Calculated properties

## Pb2GaCl7 (space group Cmc21, #36)
r2SCAN+rVV10 results
total magnetic moment per atom: 0.00 Bohr magnetons per atom

## Mg2TeI2 (space group Ibam)
r²SCAN results
total magnetic moment per atom: 0.00 Bohr magnetons per atom